First-principles data

r2SCAN predicts that W₂ZnCuSr₄O₁₂ [P4/m] (remark: has imaginary modes) has a most negative vibrational frequency of the lattice of -212 cm^-1 and a max. phonon frequency of 846 cm^-1.

r2SCAN predicts that Sc6RhTe2 [P-62m] (remark: has imaginary modes) has a most negative vibrational frequency of the lattice of -58 cm^-1 and a max. phonon frequency of 262 cm^-1.

r2SCAN+rVV10 gives TiBa₂Se₃S [Immm] (remark: has imaginary modes) a most negative vibrational frequency of the lattice of -121 cm^-1.

r2SCAN+rVV10 gives Sr4AsNTe [Cmcm] (remark: has imaginary modes) a most negative vibrational frequency of the lattice of -13 cm^-1 and a max. phonon frequency of 472 cm^-1.

r2SCAN gives LiClO₄ (lithium perchlorate) [Pnma] (remark: has imaginary modes) a most negative vibrational frequency of the lattice of -104 cm^-1, a max. phonon frequency of 1221 cm^-1 and a frequency of the uppermost LO branch as q → 0 of 1221 cm^-1.

r2SCAN predicts that K4CaU3O12 [Im-3m] (remark: has imaginary modes) has a most negative vibrational frequency of the lattice of -32 cm^-1 and a max. phonon frequency of 814 cm^-1.

r2SCAN gives Y2SnF8 [C2/m] (remark: has imaginary modes) a most negative vibrational frequency of the lattice of -94 cm^-1, a max. phonon frequency of 495 cm^-1 and a frequency of the uppermost LO branch as q → 0 of 495 cm^-1.

r2SCAN+rVV10 predicts that Ge₂OF₄ [Cc] (remark: has imaginary modes) has a most negative vibrational frequency of the lattice of -18 cm^-1, a max. phonon frequency of 969 cm^-1 and a frequency of the uppermost LO branch as q → 0 of 969 cm^-1.